compound, symmetry, case, functional, remark, result
the reaction Ru(tmm)(CO)3* → Ru(CH2C(CH)CH2)(CO)3* + H* on Ru(10-15) precovered with 11.8 H per nm², -, "1.69 nm² cell, tmm: trimethylenemethane", harmonic transition-state theory on RPBE//rev-vdW-DF2, "a ligand is bound by another atom than usual; may be too fast, as any rise to the separated fragments isn't counted", log10 of the forward rate coefficient in s⁻¹ at 200 °C 2.7; log10 of the forward rate coefficient in s⁻¹ at 300 °C 4.5; log10 of the forward rate coefficient in s⁻¹ at 400 °C 5.8
F-terminated m-ZrO2(-111) (18.0 F nm⁻²), -, "reaction Zr* + 4 F* + Hacac(g) → Zr vacancy + ZrF3(acac)(g) + HF(g) at a top Zr atom (originally bonded to 6 F; already out on the surface, 6.4 Å from its lattice site), 1.33 nm² supercell with the surface rebuilt", RPBE//r2SCAN+rVV10, "r2SCAN+rVV10 missed its lab check on which materials etch; the surface has many rebuilt forms, and lower ones may exist; the surface is metastable, as it has a lower form", total reaction energy per atom removed 1.01 eV
SiH3CH2CHCH2* → CH2CHCH2* + SiH3* on Co/Si-terminated CoSi2(110), -, -, harmonic transition-state theory on r2SCAN+rVV10//rev-vdW-DF2, "the same calculation in rev-vdW-DF2 missed its lab check on barriers; the path may rise further; it probably has a faster way to split; only an estimate, as no saddle converged", "log10 of the forward rate coefficient in s⁻¹ at 200 °C 3.2; log10 of the forward rate coefficient in s⁻¹ at 300 °C 4.7; log10 of the forward rate coefficient in s⁻¹ at 400 °C 5.8; lg(k_rev/s⁻¹) at 300 °C, site-normalised, unit coverages -2.1; log10 γ at 300 °C, γ = reaction probability per gas-surface collision -0.6"
gaseous BCl(NMe3), -, name: chloro(trimethylamine)boron, binary-encounter-Bethe (BEB) theory on G0W0 levels//ωB97X-D3(BJ), not checked against measurements, total electron-impact ionization cross section at 50 eV 16.8 Å²; total electron-impact ionization cross section at 70 eV 17.5 Å²; total electron-impact ionization cross section at 100 eV 16.8 Å²; total electron-impact ionization cross section at 200 eV 13.0 Å²; total electron-impact ionization cross section at 500 eV 7.51 Å²; total electron-impact ionization cross section at 1000 eV 4.52 Å²
"bare Ge(100), with buckled dimers (p(2×2))", -, "C atom (bonded to 2 H, C and Ga; C-C 1.53 Å, C-Ga 1.98 Å; one of 2 alike) of intact adsorbed GaEt3, coverage 0.78 per nm²", HSE06 ΔSCF on r2SCAN+rVV10 geometries, "its lab check passed, but had no case like this; at best metastable, as a reacted form is lower", binding energy Eb of the carbon 1s level with respect to the vacuum level of the surface without adsorbates (calibrated to one measured line) 288.03 eV
GaAs(110) + 17.7 H/nm² (adsorbed on the bare surface), -, "reaction H(g) → H(surface), surface unit cell of 1.35 nm²", RPBE//r2SCAN+rVV10, "r2SCAN+rVV10 missed its lab check on metals; a rebuilt layer, which a real surface needn't reach", mean ΔE_rxn from zero up to this coverage -2.08 eV
surface step Ir(cyclo[CH2CHCHCHCHCH])(C5H4Me)* → Ir(C5H4Me)* + cyclo[CH2CHCHCHCHCH]* on Ir(111), -, -, harmonic transition-state theory on r2SCAN+rVV10//rev-vdW-DF2, "the same calculation in rev-vdW-DF2 missed its lab check on barriers; an adsorbate's ring lies on the surface, and has nearly left its metal; the barrier may be far too high, as the path may not begin at the reactant's lowest pose", log10 of the forward rate coefficient in s⁻¹ at 200 °C 5.6; log10 of the forward rate coefficient in s⁻¹ at 300 °C 7.1; log10 of the forward rate coefficient in s⁻¹ at 400 °C 8.2
La-for-Al substitution in the TiN(001)/a-Al2O3/TiN(001) stack (excess O: 5.2 nm⁻²), -, "in amorphous Al2O3, 6.3 Å from the outermost electrode layer at interface 1, site with 6 O nearest neighbours, areal density 8.6×10¹³ cm⁻²", LAK, one site in one model, "charge state q(EF = EF,electrode) 0.00 e; Bader electron transfer from the defect to the electrode 0.10; Bader partial charge of La 2.12 e"
nickel cyclo[CCHCHCHCH] species on Al-terminated Ni2Al3(10-11), -, -, optB88-vdW//rev-vdW-DF2, the same calculation in rev-vdW-DF2 missed its lab check, formation energy referenced to solid Ni and gas-phase CH4 and H2 4.18 eV
short-circuited TiN(111)/wz-Al0.67Sc0.33N(0001)/TiN(111) heterostructure with each electrode terminated by its Ti plane, -, "d = 8 cation planes, chain-ordered alloy, rock-salt TiN strained to the film, ideal abrupt interfaces, one domain, Ta for the metal of the first electrode plane at the top interface, polarized away from the top interface", r2SCAN+rVV10, not checked against measurements; the electrode is strained by up to 5.6%; an electrode reconstructed, shift of the top interface's electron barrier from the unmodified interface's -0.02 eV
"fluorinated α-Al2O3(0001), with 10.2 F per nm²", -, "ligand transfer F* + SnCl4 → Cl* + SnFCl3, which hands Cl to a top Al atom (originally bonded to 2 O and 2 F), 1.37 nm² cell", r2SCAN+rVV10, the starting site has a lower form, product-state length of the new Cl-Al bond 2.06 Å
water-induced Si–N bond scission in aqueous Si(NH2)3-N(CH3)SiH3 (a molecular model of SiCN), -, "model with 3 extra explicit waters, reacting associatively in pure water", PBE0-D3(BJ)/SMD//B3LYP-D4, this method missed its lab check; the change with temperature is unreliable; ωB97M-V's Si-N barriers are far below those from measured etch rates, base-10 logarithm of the per-bond Eyring rate (s⁻¹) in neat water at 80 °C 0.0
baddeleyite-type hafnium dioxide, -, "pair made of La replacing Hf and Cu at an interstitial site, total magnetic moment 0 μB for q = +2 and 1 μB for q = +1, metastable configuration at q = +1", HISS + one-dimensional multiphonon theory with HSE06 coupling, "the host also self-traps holes; such values missed their lab check badly, and real capture can be far faster", hole capture cross section by direct multiphonon emission at room temperature for the defect in charge state +1 2e-17 cm²
quartz (silicon dioxide), P3_221, "pair made of F replacing O and Hf replacing Si, defect charge 0, electron spin 1/2, point symmetry ~C1", HSE06, this charge is never the stable one, total spin-up minus spin-down population of the F atoms 0.13 electrons; total spin-up minus spin-down population of the Hf atoms 0.15 electrons; total spin-up minus spin-down population of the O atoms 0.24 electrons; total spin-up minus spin-down population of the Si atoms 0.48 electrons
Ge(001)-2×1 with H termination outside the reaction site and one Ga substituted for the first atom's dimer partner, -, "reaction Cl* + H* → HCl(g) (recombinative desorption) at neighbouring atoms of two dimers in one row (Ge-Cl and Ge-H), no H on Ga, 2.56 nm² surface cell", HSE06-D3(BJ)//r2SCAN+rVV10, not checked against measurements, "energy change of reaction, final state = separated products 2.17 eV"
ZrN(100) + 7.2 Cl/nm² (adsorbed on the bare surface), -, "reaction 1/2 Cl2(g) → Cl(surface), surface unit cell of 0.84 nm²", RPBE//r2SCAN+rVV10, not checked against measurements, mean ΔE_rxn from zero up to this coverage -2.36 eV; average reaction energy from 4.8 per nm² to this coverage -1.76 eV